- HfSb (space group P6$_3$/mmc): DFT-r2SCAN magnetic moment per atom 0.00 Bohr magnetons per atom
- Sc2SnSe (space group R-3m): DFT-r2SCAN density 5.19 g/cm3, energy above the convex hull of competing phases 69 meV/atom, atomization energy per atom 4.68 eV atom⁻¹, electronic density of states at the Fermi level N(E$_F$) 0.33 per eV per atom
- LaTh$_3$N$_4$ (space group Cmmm), element: Th: PBEsol, harmonic PBEsol frequency of the lowest zone-center optical mode (imaginary given as negative) 87 1/cm, highest zone-centre vibrational frequency in PBEsol neglecting LO–TO splitting 410 1/cm, PBEsol frequency of the softest cell-doubling mode (negative values denote imaginary modes) 67 1/cm, most negative phonon frequency (PBEsol, 0 if no imaginary modes) 0 1/cm, ω$_{max}$ (PBEsol phonons) 425 1/cm, average phonon frequency (PBEsol) 219 1/cm
- HoAlGe (space group Cmcm): r²SCAN, from the optical spectrum free-carrier plasma energy 4.25 eV
- Al$_2$Te$_3$ (space group Cc): DFT-r2SCAN magnetic moment per atom 0.00 Bohr magnetons per atom
- CrSnAsO$_6$ (space group P4$_2$nm): r²SCAN+U V/N 10.3 Å³ per atom
- SbTeS3 (space group P21/m), (10-3) surface: r²SCAN+rVV10 (remark: perhaps lowered by a distortion) surface formation energy 0.16 J m-2
- YScO$_3$ (space group Pnma), temperature: 300: Boltzmann equation in PBEsol average lattice thermal conductivity at 300 K from the Boltzmann transport equation (PBEsol) 3.04 W m-1 K-1, phonon thermal conductivity κ$_{ph}$ in the direction where it is lowest, from the Boltzmann equation with the PBEsol functional at 300 K 3.02 W m-1 K-1, ratio of highest to lowest directional lattice thermal conductivity at 300 K from the Boltzmann transport equation with PBEsol 1.01, mean frequency-normalised phonon broadening at 300 K from Boltzmann transport with the PBEsol functional 4.06 %, interband tunnelling share of κ$_{lat}$ at 300 K (Boltzmann equation, PBEsol functional) 19.90 %; vs observed: YScO3 (cubic sesquioxide, Ia-3): thermal conductivity = 4.1 W/(m K) (single crystal, undoped)